First-principles data

Within r2SCAN+rVV10, an Aea2 Si2CN4(100)/Fm-3m potassium iodide (100) junction is found to have a work of separation of 0.274 J/m², a shortest distance across of 2.65 Å and an interface dipole of 0.638 eV. AgIn(SeO4)2 (C2/m) was studied in r2SCAN, where its formation energy equals -0.9 eV/atom.